Computed values

cubic Sc2O3, Mg(Sc)–Mg(Sc) pair by r2SCAN (remark: the host may rearrange around Mg_Sc–Mg_Sc(+1)) => donor level (+1/0) above Ev 0.04 eV
HgP2 in P43212, #96, small hole polaron by r2SCAN (remark: no self-trapped carrier was found) => trapping energy 0.00 eV
Zr6SiSb2 (11-20) in P-62m, #189, Zr-terminated, with 2 Zr beneath by r2SCAN => vacuum work function 3.6 eV
C0.969Si0.031 in Fd-3m, #227, chemically disordered alloy by HSE06 => separation between the VBM and the conduction-band edge close to wave vector (0.86, 0, 0) 4.93 eV
Sn2CuPt (10-10) in P-3m1, #164, Sn-terminated, with PtCu beneath by r2SCAN => vacuum work function 4.5 eV
Al4CaS7 in Pmn21, #31, small hole polaron by r2SCAN => trapping energy 0.45 eV, trap level above the valence band edge 1.31 eV, lattice distortion energy 0.86 eV, migration barrier 0.31 eV
Zn3Ca5 (101) in I4/mcm, #140, Ca-terminated, with Zn beneath by r2SCAN => vacuum work function 2.8 eV
TiTeSe in C2/m, #12 by r2SCAN+rVV10 => monolayer thickness between outermost atomic centers 3.49 angstrom, monolayer strain on release from the crystal -0.2 %, repeat distance per layer in the bulk 6.43 angstrom, distance of closest approach between atoms of different layers 3.78 angstrom
SnZnCu2SeS3 in P1, #1, Al(Zn), in the growth regime where the defect forms most readily by r2SCAN with HSE06 band edges => defect formation energy at the valence band maximum (q = +1) -0.07 eV, defect formation energy at the valence band maximum (q = 0) 1.08 eV
double perovskite TaAlCa2O6 (010), terminated by 2 O, with Ca beneath by r2SCAN => displacement of surface oxygen atoms away from the middle of the slab -0.20 angstrom
SrLaGa3O7 in Cmm2, Ga vacancy, site 4e at 0 0.36 0.54 by HSE06 => acceptor level (0/-1) above Ev 2.26 eV, acceptor level (0/-1) below Ec 2.78 eV, double acceptor level (-1/-2) above Ev 2.51 eV, double acceptor level (-1/-2) below Ec 2.53 eV, triple acceptor level (-2/-3) above Ev 2.62 eV, triple acceptor level (-2/-3) below Ec 2.42 eV
orthorhombic YF3 in Pnma, #62, Sn(i) migration, q = +4 by HSE06 => ΔEm ([0 1 0] direction) 1.34 eV
CdZnSi2P4 in I-4, As on Si's site, site 2b at 0 0 0.5 by r2SCAN with HSE06 band edges => number of unpaired electrons per defect of charge +1 0.00, number of unpaired electrons per defect of charge 0 1, number of unpaired electrons per defect of charge -1 0.00
Al3O3N in R-3m, interstitial H by r2SCAN with HSE06 band edges => transition level (+1/-1) above Ev 3.54 eV, transition level (+1/-1) below Ec 2.31 eV
quartz (SiO2) in P3221, #154, F(i)–C(O) pair by HSE06 (remark: C_O–F_i can rearrange into a lower defect) => donor level (+1/0) above Ev 2.38 eV, donor level (+1/0) below Ec 5.41 eV, acceptor level (0/-1) above Ev 5.58 eV, acceptor level (0/-1) below Ec 2.20 eV
MgGe2O5 in P-1, #2, Vac(Ge), on the 2i (0.31, 0.68, 0.76) site by r2SCAN with HSE06 band edges (remark: further charges may be stable) => number of unpaired electrons per defect of charge +2 0.00, number of unpaired electrons per defect of charge +1 1, number of unpaired electrons per defect of charge 0 0.00, number of unpaired electrons per defect of charge -3 1, number of unpaired electrons per defect of charge -4 0.00
Tl4ScBr7 in C2/m by r2SCAN+rVV10 => distance to the convex hull 50 meV per atom, E_coh per atom 3.26 eV atom⁻¹, mass density 5.96 g/cm3, formation energy with SOC -1.200 eV atom⁻¹
Ga8Ag3Y3 (100) in Immm, #71, Ga8Ag3Y3-terminated, with Ga8Ag3Y3 beneath by r2SCAN => surface energy σ 1.1 J m⁻²
RhMgLa (101) in Pnma, #62, Mg-terminated, with Rh beneath by r2SCAN => surface energy σ 0.9 J m⁻²
ilmenite-type CuVO3 in R-3 by r2SCAN => atomic volume 10 A^3/atom
johachidolite AlCaB3O7 (201), O-terminated, with 2 B, a half layer of Ca, 2 O and 2 O beneath, from the bulk band edges by HSE06 => valence band maximum below the vacuum level 7.5 eV
PtS2 in P-3m1, #164 by HSE06 => theoretical band gap energy Eg of the free-standing monolayer 2.70 eV
Hg4TeS3 (010) in Pmn21, #31, Hg-terminated, with Te beneath by r2SCAN+rVV10 => surface energy σ 0.3 J m⁻²
matlockite-type CaIF by r2SCAN+rVV10 => distance to the convex hull 0.0 meV per atom, E_coh per atom 4.60 eV atom⁻¹, mass density 4.31 g/cm3, formation energy with SOC -3.076 eV atom⁻¹
zinc-blende ZnTe, H(i)–Vac(Te) pair by HSE06 (remark: v_Te–H_i can rearrange into a lower defect) => metastable donor level (+1/0) above Ev 1.98 eV, metastable donor level (+1/0) below Ec 0.25 eV
Bi2DyO4Br (001) in P4/mmm, #123, terminated by a half layer of Br, with Bi beneath by r2SCAN => displacement of surface bromine atoms away from the middle of the slab -0.27 angstrom
VZnSF5 (100) in P-1, #2, terminated by a half layer of F, with a half layer of F, a half layer of V, a half layer of F, F, a half layer of F and S beneath by r2SCAN => local magnetic moment of the topmost V atoms 0.74 μ_B
In4SeS3 in Pmn21, #31 by r2SCAN+rVV10 => E_exf 11.9 meV/Å², E_exf 37 meV per atom, exfoliation energy for a more favorable stacking order 23.9 meV/Å², ionisation energy of the monolayer 5.53 eV, 1L electron affinity 3.78 eV
ZrO2 in Pca21, Co on Zr's site, in the growth that favours it most by r2SCAN with HSE06 band edges => defect formation energy with EF halfway between the VBM and CBM 0.94 eV
MgSeO4 in Cmcm, #63, neutral Vac(Mg), in the magnesium-rich limit by r2SCAN => ΔEf 10.3 eV
monoclinic Cu2SiS3, Cu(Si) by r2SCAN with HSE06 band edges (remark: further charges may be stable) => number of unpaired electrons per defect of charge -1 2, number of unpaired electrons per defect of charge -2 1, number of unpaired electrons per defect of charge -3 0.00
kyanite (Al2SiO5), Vac(O), on the 2i (0.44, 0.72, 0.94) site by HSE06 (remark: further charges may be stable) => double donor level (+2/+1) above Ev 2.75 eV, double donor level (+2/+1) below Ec 4.96 eV, donor level (+1/0) above Ev 3.21 eV, donor level (+1/0) below Ec 4.51 eV